DFT results

Crystal & System & Functional & Remark & Result \\
\hline
indium gallium oxide (amorphous, 1 In per 2 Ga) & In atom (with a share of the trapped electrons; neighbours O at 2.20, 2.20, 2.22 and 2.40 Å; nearest metal Ga at 2.91 Å; 1.76 Å from the defect) at an O vacancy (charge 0; the missing O was bonded to 1 In and 3 Ga; nearest metals In at 1.8 Å, Ga at 1.9 Å, Ga at 2.3 Å, Ga at 2.3 Å and Ga at 3.2 Å) & r2SCAN & such values missed their lab check, which had only other elements; a learned potential made the glass & quadrupole coupling constant C_Q of ¹¹⁵In 357 MHz; electric field gradient asymmetry parameter 0.78 \\
amorphous 1:1:2 indium-gallium-zinc oxide & In atom (bonded to 5 O at 2.05 to 2.13 Å), quenched structure 5, no defects & HSE06 on r2SCAN geometries & such values missed their lab check, which had only other elements; a learned potential made the glass & quadrupole coupling constant C_Q of ¹¹⁵In -198 MHz \\